DFT results

La<sub>0.5</sub>Zr<sub>0.5</sub>O<sub>1.167</sub>N<sub>0.389</sub> glass by r2SCAN+rVV10 (remark: a learned potential made the glass) → harmonic heat capacity at 500 K 0.421 J g⁻¹ K⁻¹, harmonic heat capacity at 600 K 0.431 J g⁻¹ K⁻¹
83.5Al<sub>2</sub>O<sub>3</sub>·16.5MgO glass by r2SCAN+rVV10 (remark: a learned potential made the glass; this method failed its lab check; its conductivities tend to be low) → Allen-Feldman thermal conductivity at 600 K 1.93 W m⁻¹ K⁻¹
In<sub>28.57</sub>Zn<sub>14.29</sub>O<sub>57.14</sub> glass by r2SCAN+rVV10 (remark: a learned potential made the glass) → material density 6.51 g cm⁻³
55ZnO·45SnO<sub>2</sub> glass by r2SCAN+rVV10 (remark: a learned potential made the glass; this method failed its lab check; its conductivities tend to be low) → harmonic Allen-Feldman heat conductivity at room temperature 0.817 W m⁻¹ K⁻¹, thermal diffusivity a (T = 300 K) 0.310 mm²/s
Ge<sub>21</sub>As<sub>20</sub>S<sub>59</sub> glass by r2SCAN with HSE06's shift (remark: a learned potential made the glass; this method failed a lab check: Tauc gap, between like materials) → computed E<sub>Tauc</sub> 2.201 eV
71ZnO·15.5In<sub>2</sub>O<sub>3</sub>·13.5Ga<sub>2</sub>O<sub>3</sub> glass by r2SCAN+rVV10 (remark: a learned potential made the glass) → Cahill minimum lattice thermal conductivity at room temperature 0.92 W m⁻¹ K⁻¹, Cahill-Pohl lower limit to the thermal conductivity at high T 1.0 W m⁻¹ K⁻¹, P-wave velocity V<sub>P</sub> 4.92 km/s, transverse sound velocity 2.51 km/s
Si<sub>0.59</sub>Sr<sub>0.24</sub>La<sub>0.17</sub>O<sub>0.945</sub>N<sub>0.487</sub> glass by r2SCAN+rVV10 (remark: a learned potential made the glass) → Cahill minimum lattice thermal conductivity at room temperature 0.95 W m⁻¹ K⁻¹, Cahill-Pohl lower limit to the thermal conductivity at high T 1.1 W m⁻¹ K⁻¹, P-wave velocity V<sub>P</sub> 5.44 km/s, transverse sound velocity 2.95 km/s
57.1TiO<sub>2</sub>·14.9Ta<sub>2</sub>O<sub>5</sub>·4.2Nb<sub>2</sub>O<sub>5</sub>·23.8TeO<sub>2</sub> glass by r2SCAN+rVV10 (remark: a learned potential made the glass) → harmonic heat capacity at 500 K 0.515 J g⁻¹ K⁻¹, harmonic heat capacity at 600 K 0.534 J g⁻¹ K⁻¹
amorphous Sn44Si29Zn15In12 oxide by r2SCAN with HSE06's shift (remark: a learned potential made the glass) → RI at 633 nm 1.903
77.3TiO<sub>2</sub>·22.7La<sub>2</sub>O<sub>3</sub> glass by r2SCAN+rVV10 (remark: a learned potential made the glass; this method failed its lab check; its conductivities tend to be low) → Allen-Feldman thermal conductivity at 600 K 1.00 W m⁻¹ K⁻¹
Ge<sub>25</sub>Se<sub>70</sub>S<sub>5</sub> glass by r2SCAN+rVV10 (remark: a learned potential made the glass) → average Born dynamical charge of germanium 2.34 e, average Born dynamical charge of sulfur -1.42 e, average Born dynamical charge of selenium -0.73 e
36.1Al<sub>2</sub>O<sub>3</sub>·63.9ZrO<sub>2</sub> glass by r2SCAN+rVV10 (remark: a learned potential made the glass) → harmonic heat capacity at 500 K 0.695 J g⁻¹ K⁻¹, harmonic heat capacity at 600 K 0.725 J g⁻¹ K⁻¹
amorphous Ti78Zr22 oxide by r2SCAN+rVV10 (remark: a learned potential made the glass; this method failed its lab check; its conductivities tend to be low) → Allen-Feldman thermal conductivity at 100 K 0.515 W m⁻¹ K⁻¹, Allen-Feldman thermal conductivity at 150 K 0.760 W m⁻¹ K⁻¹, Allen-Feldman thermal conductivity at 200 K 0.938 W m⁻¹ K⁻¹, Allen-Feldman thermal conductivity at 250 K 1.07 W m⁻¹ K⁻¹, Allen-Feldman thermal conductivity at 400 K 1.27 W m⁻¹ K⁻¹, Allen-Feldman thermal conductivity at 500 K 1.34 W m⁻¹ K⁻¹
Si<sub>36.36</sub>N<sub>18.18</sub>O<sub>45.45</sub> glass, point defect Br<sub>O</sub>, averaged over sites by r²SCAN (remark: the same calculation in HSE06 failed its lab check in oxides; a learned potential made the glass) → (+1/0) donor level above the valence band 2.04 eV, (0/−1) acceptor level above the valence band 1.55 eV, (+1/−1) transition level above the valence band 1.80 eV
Ge<sub>18</sub>Si<sub>30</sub>Te<sub>36</sub>Se<sub>16</sub> glass by r2SCAN+rVV10 (remark: a learned potential made the glass) → harmonic heat capacity at 500 K 0.301 J g⁻¹ K⁻¹, harmonic heat capacity at 600 K 0.304 J g⁻¹ K⁻¹
amorphous Si59Ta28Al13 oxynitride with 24% N by a learned potential → mass density ρ<sub>m</sub> 4.077 g cm⁻³, atomic number density 70.405 atoms/nm³, mean coordination number (CN) of cations 4.309
Ge<sub>24</sub>Sb<sub>28</sub>Te<sub>26</sub>S<sub>22</sub> glass by r2SCAN+rVV10 (remark: a learned potential made the glass) → material density 5.038 g cm⁻³, Young's modulus of elasticity 25.639 GPa, average atomic coordination 2.827, avg. bond length 2.641 Å, energy of formation from the elements -0.039 eV/atom
non-crystalline Co<sub>50</sub>Fe<sub>39</sub>B<sub>11</sub> by r²SCAN (remark: a learned potential made the glass) → harmonic heat capacity at 500 K 0.455 J g⁻¹ K⁻¹, harmonic heat capacity at 600 K 0.462 J g⁻¹ K⁻¹
Ge<sub>30</sub>Sb<sub>10</sub>Se<sub>60</sub> glass by r2SCAN with HSE06's shift (remark: a learned potential made the glass) → RI at 1550 nm 2.957
53Al<sub>2</sub>O<sub>3</sub>·26P<sub>2</sub>O<sub>5</sub>·21Na<sub>2</sub>O glass by r²SCAN (remark: a learned potential made the glass) → DC dielectric constant 6.393
As<sub>40</sub>Te<sub>33</sub>Se<sub>27</sub> glass by r2SCAN+rVV10 (remark: a learned potential made the glass; this method failed its lab check; its conductivities tend to be low) → Allen-Feldman thermal conductivity at 600 K 0.135 W m⁻¹ K⁻¹
As<sub>17</sub>Sb<sub>24</sub>Te<sub>8</sub>Se<sub>51</sub> glass by r2SCAN with HSE06's shift (remark: a learned potential made the glass; this method failed a lab check: Tauc gap, between like materials) → computed E<sub>Tauc</sub> 1.248 eV
Ge<sub>8</sub>Te<sub>60</sub>S<sub>32</sub> glass by r2SCAN+rVV10 (remark: a learned potential made the glass) → relative permittivity ε<sub>r</sub> (static) 25.4
Si<sub>33.33</sub>O<sub>66.67</sub> glass, point defect Y<sub>Si</sub>, averaged over sites by r²SCAN (remark: the same calculation in HSE06 failed its lab check; a learned potential made the glass) → (0/−1) acceptor level above the valence band 1.72 eV